According to HSE06 hybrid DFT, the complex formed by substitutional N and substitutional As in cubic diamond (carbon) (charge +1, spin 1/2, about Cs symmetry, nucleus: C with 4 C at 1.49 to 1.55 Å, 1.49 Å from the atom with the most spin) has a ¹³C hyperfine tensor eigenvalue with the smallest absolute value of -15.8 MHz, an A(¹³C) principal value (second largest in magnitude) of -17.4 MHz, a ¹³C hyperfine principal value Azz (largest in magnitude) of -18.7 MHz and a core polarisation term of the ¹³C isotropic HFCC of 3.31 MHz.